Calculated properties

Compound, Space group, Case, Theory, Remark, γ_surf [J/m²], experiment
(0 0 1) rock-salt TaC surface, Fm3̄m, thickness t = 6.7 Å, PBE, doubtful: it includes the strain energy of another functional's geometry, 1.53, TaC (phase not stated): mean surface energy 1.29 J/m² (1373 K)
(0 0 1) B1 BaO surface, -, thickness t = 11.0 Å, LDA, doubtful: it includes the strain energy of another functional's geometry, 0.45, -
(112̄0) trigonal Ga₂AlP₂As surface, P3m1, thickness t = 3.9 Å, PBEsol, -, 0.67, -
PtCu5, Cmmm, "(010) surface, 10.8 Å film", MEAM (force field), -, 1.27, -
(0001) β-Sn₃N₄ surface, P6₃/m, thickness t = 5.2 Å, PBE, -, 1.44, -
Li2CaSi, P4/mmm, "(110) surface, 10.0 Å film", PBEsol, doubtful: it includes the strain energy of another functional's geometry, 0.48, -
(0 0 1) rutile-type ZrO₂ surface, P4₂/mnm, thickness t = 8.2 Å, rigid-ion Morse (force field), -, 3.00, "ZrO2 (monoclinic, P21/c): mean surface energy 2.9 J/m² (surface enthalpy, hydrated surface, averaged over facets, calorimetry on nanoparticles)"
GaAlP2, R3m, "(11-20) surface, 7.7 Å film", PBE, doubtful: it includes the strain energy of another functional's geometry, 0.83, -
(1 0 0) orthorhombic ordered Mg₀.₅Zn₀.₅F₂ surface, Cmmm, thickness t = 13.4 Å, SevenNet-0 (machine-learned potential), -, 0.44, -
(101̄1) rhombohedral Ba₂N surface, R3̄m, thickness t = 6.7 Å, PET-MAD-S 1.6 (machine-learned potential), -, 0.28, -
HfZrC2, R-3m, "(10-10) surface, 4.7 Å film", PBEsol, -, 4.21, -
(0001) hexagonal In₃Sr surface, P6₃/mmc, thickness t = 10.0 Å, WC, doubtful: it includes the strain energy of another functional's geometry, 0.62, -
(112̄0) B4 MgO surface, -, thickness t = 8.3 Å, PET-OMAD-S (machine-learned potential), -, 1.47, "MgO (Fm-3m): mean surface energy 1.15 J/m² (surface enthalpy, heat of solution)"
(0 0 1) orthorhombic NiAl surface, Pmmn, thickness t = 20.4 Å, PW91, doubtful: it includes the strain energy of another functional's geometry, 1.16, -
(0 0 1) beta-WB surface, Cmcm, thickness t = 10.9 Å, PET-MAD-S 1.6 (machine-learned potential), -, 3.54, -
(0 1 0) orthorhombic TiVSi₄ surface, Amm2, thickness t = 3.4 Å, LDA, -, 2.41, -
(112̄0) trigonal ordered CuGa₀.₅In₀.₅O₂ surface, P3̄m1, thickness t = 6.3 Å, SevenNet-l3i5 (machine-learned potential), -, 0.58, -
Ta2Co, I4/mcm, "(101) surface, 7.7 Å film", PBE, -, 2.79, -
(1 1 0) B2 FeRh surface, -, thickness t = 8.4 Å, PBEsol, -, 2.26, -
(0 1 0) monoclinic ordered Al₀.₅Ga₀.₅As surface, Cm, thickness t = 17.9 Å, PET-OMAD-S (machine-learned potential), -, 0.65, -
(112̄0) hexagonal Na₆SbBi surface, P6̄m2, thickness t = 10.7 Å, LDA, doubtful: it includes the strain energy of another functional's geometry, 0.41, -
(1 0 0) orthorhombic SnSi₂CGe₂ surface, Imm2, thickness t = 5.4 Å, PBEsol, -, 0.76, -
Zn2SSe, P3m1, "(11-20) surface, 7.8 Å film", PBEsol, -, 0.39, -
IrNiGeSi, Pmn21, "(100) surface, 7.1 Å film", WC, doubtful: it includes the strain energy of another functional's geometry, 2.00, -
(112̄0) trigonal ordered GaP₀.₅Sb₀.₅ surface, P3m1, thickness t = 8.1 Å, SevenNet-0 (machine-learned potential), -, 0.36, -
(1 0 0) tetragonal YOCl surface, P4/nmm, thickness t = 3.9 Å, LDA, doubtful: it includes the strain energy of another functional's geometry, 0.69, -
(0 1 0) PbCl2-type CaF₂ surface, -, thickness t = 3.6 Å, vdW-DF-C09, -, 0.66, CaF2 (Fm-3m): surface energy 0.45 J/m² (experimental)
Ni2GeSi, P21/m, "(010) surface, 8.5 Å film", PBE, doubtful: it includes the strain energy of another functional's geometry, 1.63, -
Mg3ZnO4, P4/mmm, "(110) surface, 4.3 Å film", PBE, -, 0.80, -
(112̄0) hexagonal HfMg surface, P6̄m2, thickness t = 4.6 Å, PET-OMat-S (machine-learned potential), -, 1.21, -
In3Al2As4Sb, Cm, "(010) surface, 6.4 Å film", PET-OMat-S (machine-learned potential), -, 0.52, -
(112̄0) hexagonal MoP surface, P6̄m2, thickness t = 9.6 Å, optB88-vdW, doubtful: it includes the strain energy of another functional's geometry, 2.58, -